[r2SCAN+rVV10] AuMgRbS2 (Cmme): electron effective mass = 0.44 m_e